r²SCAN gives an O atom (bonded to 1 In, 2 Ga and 1 Zn at 1.88 to 2.28 Å) in InGaZnO4 (amorphous, quench rate = 270 K/ps) (defect-free, quenched sample 6) (remark: such values missed their lab check; a learned potential made the glass) a quadrupole coupling C_Q of ¹⁷O of 3.45 MHz and a field-gradient asymmetry η of 0.76. LAK on r²SCAN geometries predicts that an O atom (bonded to 2 In and 2 Zn; 2.84 Å from the defect) at an O vacancy holding one H (charge +1; as H on metal; the missing O was bonded to 3 In and 1 Zn; nearest metals Zn at 1.7 Å, In at 2.2 Å, In at 2.5 Å, In at 2.6 Å and In at 3.4 Å) in amorphous 3:1:2 indium-gallium-zinc oxide (remark: such values missed their lab check; a learned potential made the glass; includes a lasting rearrangement of the glass; the sign means little, as η is near 1) has a quadrupole coupling C_Q of ¹⁷O of -1.35 MHz. LAK on r²SCAN geometries predicts that an O atom (bonded to 2 In and 2 Zn at 1.93 to 2.24 Å) in amorphous In-Ga-Zn oxide (In:Ga:Zn = 5:1:3) (defect-free, quenched sample 3) (remark: such values missed their lab check; a learned potential made the glass) has a quadrupole coupling C_Q of ¹⁷O of -2.68 MHz. HSE06 on r²SCAN geometries gives an O atom (bonded to 3 In and 1 Zn; 2.63 Å from the defect) at interstitial H (charge -1; as a hydroxyl; nearest metals Zn at 2.3 Å, In at 2.6 Å, In at 2.7 Å, In at 3.0 Å and In at 3.0 Å) in amorphous 2:1:1 indium-gallium-zinc oxide (remark: such values missed their lab check; a learned potential made the glass; it may ionize in a larger cell; metals trap two of the electrons, and in HSE06 such forms are almost never as stable as charge +1) a quadrupole coupling C_Q of ¹⁷O of -2.12 MHz. r²SCAN with semicore states gives an O atom (bonded to 3 In and 1 Ga at 1.87 to 2.45 Å) in amorphous In-Ga oxide (In:Ga = 3:1) (defect-free, quenched sample 2) (remark: such values missed their lab check; a learned potential made the glass) a quadrupole coupling C_Q of ¹⁷O of 2.54 MHz. HSE06 on r²SCAN geometries gives an O atom (bonded to 1 In, 1 Ga and 1 Zn; 3.86 Å from the defect) at interstitial H (charge -1; as a hydroxyl; nearest metals Ga at 2.4 Å, Zn at 2.7 Å, Ga at 2.8 Å, Zn at 2.8 Å and Zn at 3.0 Å) in amorphous 3:1:1 indium-gallium-zinc oxide (remark: such values missed their lab check; a learned potential made the glass; it may ionize in a larger cell; metals trap two of the electrons, and in HSE06 such forms are almost never as stable as charge +1; includes a lasting rearrangement of the glass) a quadrupole coupling C_Q of ¹⁷O of 4.00 MHz. HSE06 on r²SCAN geometries predicts that an O atom (bonded to 1 In, 1 Ga and 2 Zn at 1.82 to 2.24 Å) in amorphous 1:1:2 indium-gallium-zinc oxide (defect-free, quenched sample 4) (remark: such values missed their lab check; a learned potential made the glass) has a quadrupole coupling C_Q of ¹⁷O of 3.49 MHz. LAK on r²SCAN geometries gives an O atom (bonded to 4 In; 2.87 Å from the defect) at an O vacancy (charge +2; the missing O was bonded to 3 In and 1 Zn; nearest metals Zn at 2.1 Å, In at 2.4 Å, In at 2.7 Å, In at 2.8 Å and Ga at 3.2 Å) in amorphous In-Ga-Zn oxide (In:Ga:Zn = 4:1:1) (remark: such values missed their lab check; a learned potential made the glass; includes a lasting rearrangement of the glass) a quadrupole coupling C_Q of ¹⁷O of -2.82 MHz. LAK on r²SCAN geometries predicts that an O atom (bonded to 2 Ga and 1 Zn; 3.84 Å from the defect) at interstitial H (charge -1; as H on metal; nearest metals Zn at 1.6 Å, Ga at 1.8 Å, Ga at 2.7 Å, Ga at 3.4 Å and Ga at 3.4 Å) in amorphous 1:4:1 indium-gallium-zinc oxide (remark: such values missed their lab check; a learned potential made the glass; usually not the lowest form at this charge) has a quadrupole coupling C_Q of ¹⁷O of 4.83 MHz. LAK on r²SCAN geometries gives an O atom (bonded to 2 In and 1 Ga; 3.40 Å from the defect) at interstitial H (charge -1; as H on metal; nearest metals In at 1.7 Å, In at 3.1 Å, In at 3.2 Å, Ga at 3.4 Å and Ga at 3.5 Å) in amorphous 2:2:1 indium-gallium-zinc oxide (remark: such values missed their lab check; a learned potential made the glass; usually not the lowest form at this charge; includes a lasting rearrangement of the glass) a quadrupole coupling C_Q of ¹⁷O of 5.54 MHz. r²SCAN with semicore states predicts that an O atom (bonded to 3 Ga at 1.84 to 2.01 Å) in a-Ga2O3 (defect-free, quenched sample 4) (remark: such values missed their lab check; a learned potential made the glass) has a quadrupole coupling C_Q of ¹⁷O of 5.81 MHz. HSE06 on r²SCAN geometries gives an O atom (bonded to 3 In at 2.07 to 2.17 Å) in a-In2O3 (defect-free, quenched sample 4) (remark: such values missed their lab check; a learned potential made the glass) a quadrupole coupling C_Q of ¹⁷O of 4.51 MHz. r²SCAN gives an O atom (bonded to 1 In and 2 Ga at 1.89 to 2.16 Å) in amorphous 1:3:2 indium-gallium-zinc oxide (defect-free, quenched sample 1) (remark: such values missed their lab check; a learned potential made the glass) a quadrupole coupling C_Q of ¹⁷O of 4.50 MHz and a field-gradient asymmetry η of 0.48. LAK on r²SCAN geometries gives an O atom (bonded to 3 In; 2.90 Å from the defect) at an O vacancy (charge +2; the missing O was bonded to 4 In; nearest metals In at 2.3 Å, In at 2.5 Å, In at 2.6 Å, In at 2.7 Å and Zn at 3.2 Å) in amorphous indium zinc oxide with an atomic In:Zn ratio of 5:1 (remark: such values missed their lab check; a learned potential made the glass) a quadrupole coupling C_Q of ¹⁷O of 6.08 MHz. HSE06 on r²SCAN geometries predicts that an O atom (bonded to 2 Ga and 1 Zn at 1.86 to 1.97 Å) in amorphous In-Ga-Zn oxide (In:Ga:Zn = 2:1:2) (defect-free, quenched sample 1) (remark: such values missed their lab check; a learned potential made the glass) has a quadrupole coupling C_Q of ¹⁷O of -2.72 MHz. r²SCAN predicts that an O atom (bonded to 2 In, 1 Ga and 1 Zn; 2.81 Å from the defect) at interstitial H (charge -1; as H on metal; nearest metals Zn at 1.7 Å, In at 1.8 Å, In at 2.7 Å, Zn at 3.3 Å and In at 3.4 Å) in amorphous 1:3:6 indium-gallium-zinc oxide (remark: such values missed their lab check; a learned potential made the glass; usually not the lowest form at this charge) has a quadrupole coupling C_Q of ¹⁷O of -2.02 MHz and a field-gradient asymmetry η of 0.43. LAK on r²SCAN geometries gives an O atom (bonded to 1 In and 3 Zn; 3.39 Å from the defect) at interstitial H (charge -1; as a hydroxyl; nearest metals In at 2.4 Å, Zn at 2.5 Å, Zn at 2.6 Å, Zn at 2.8 Å and Zn at 2.9 Å) in amorphous indium zinc oxide with an atomic In:Zn ratio of 1:3 (remark: such values missed their lab check; a learned potential made the glass; it may ionize in a larger cell; metals trap two of the electrons, and in HSE06 such forms are almost never as stable as charge +1; includes a lasting rearrangement of the glass; the sign means little, as η is near 1) a quadrupole coupling C_Q of ¹⁷O of -1.97 MHz. HSE06 on r²SCAN geometries gives an O atom (bonded to 2 In and 1 Ga; 3.72 Å from the defect) at an O vacancy holding two H (charge +2; as one H on metal and a hydroxyl; the missing O was bonded to 3 In and 1 Ga; nearest metals In at 2.1 Å, Ga at 2.1 Å, In at 2.4 Å, In at 2.6 Å and In at 3.3 Å) in amorphous In-Ga oxide (In:Ga = 2:1) (remark: such values missed their lab check; a learned potential made the glass) a quadrupole coupling C_Q of ¹⁷O of 5.47 MHz. r²SCAN predicts that an O atom (bonded to 3 In and 1 Zn; 3.26 Å from the defect) at an O vacancy holding one H (charge +1; as H on metal; the missing O was bonded to 3 In and 1 Zn; nearest metals Zn at 2.2 Å, In at 2.2 Å, In at 2.3 Å, In at 2.3 Å and Zn at 3.4 Å) in amorphous indium zinc oxide with an atomic In:Zn ratio of 2:1 (remark: such values missed their lab check; a learned potential made the glass) has a quadrupole coupling C_Q of ¹⁷O of -2.02 MHz and a field-gradient asymmetry η of 0.82. r²SCAN gives an O atom (bonded to 3 In and 1 Zn; to 2 In and 1 Zn without the defect; 2.98 Å from the defect) at interstitial H (charge -1; as a hydroxyl; nearest metals In at 2.7 Å, In at 2.7 Å, In at 2.9 Å, In at 3.1 Å and Zn at 3.1 Å) in amorphous In-Zn oxide (In:Zn = 1:1) (remark: such values missed their lab check; a learned potential made the glass; it may ionize in a larger cell; metals trap two of the electrons, and in HSE06 such forms are almost never as stable as charge +1; includes a lasting rearrangement of the glass) a quadrupole coupling C_Q of ¹⁷O of 3.73 MHz and a field-gradient asymmetry η of 0.31.